DFT results

gas-phase protolysis Rh(C2H4)2Cp + CH3C(O)OH → Rh(CH3C(O)O)(C2H4)2 + CpH by transition-state theory with Eckart tunneling on ωB97M-V//ωB97X-D3(BJ) (remark: this method missed its lab check on rates; part of the path wasn't followed, so the barrier may be higher) -> log10 P_rxn (per collision, T = 100 °C, high-pressure limit) -21.6, log10 P_rxn (per collision, T = 200 °C, high-pressure limit) -18.5, log10 P_rxn (per collision, T = 300 °C, high-pressure limit) -16.4, log10 P_rxn (per collision, T = 400 °C, high-pressure limit) -14.9
the gas-phase dissociative electron attachment e⁻ + WOCl4(py) → WOCl3(py)⁻ + Cl, py: pyridine by ωB97M-V//ωB97X-D3(BJ) (remark: not checked against measurements) -> thermodynamic energy threshold E_thr at 0 K 0.43 eV